Computed values

Compound, Case, Theory, Remark, Result
"OH-terminated α-cristobalite SiO2(101), 4.9 single SiOH/nm²", "reaction O-Hf(NEtMe)3* + OH → O-Hf(NEtMe)2(NMeCHMe)* + H2O (hydrogen abstraction by a radical; following O-H* + Hf(NEtMe)4 → O-Hf(NEtMe)3* + HNEtMe; the grafted Hf is bonded to one O and one OH of the surface), 1.63 nm² supercell", rev-vdW-DF2//r2SCAN+rVV10, not checked against measurements, reaction energy with both reactants and products at infinite separation -1.47 eV
dissociation of adsorbed Ir(C2H5)(CO)3 into adsorbed Ir(C2H4)(CO)3 and H on the Al/Ir-terminated IrAl(110) surface, -, r2SCAN+rVV10//rev-vdW-DF2, this method puts whole depositions too far uphill, ΔE of reaction with adsorbates at infinite separation -0.37 eV